DFT results

Q: What does LAK on r²SCAN geometries give for an In atom (bonded to 6 O; 3.90 Å from the defect) at interstitial H (charge +1; as a hydroxyl; nearest metals Ga at 2.3 Å, Ga at 2.5 Å, In at 3.2 Å, Ga at 3.4 Å and In at 3.5 Å) in a-InGaZnO₄ cooled at a rate of 270 × 10¹² K/s (remark: such values missed their lab check, which had only other elements; a learned potential made the glass; includes a lasting rearrangement of the glass)?
A: The ¹¹⁵In quadrupole coupling C_Q (eQV_zz/h) is 133 MHz.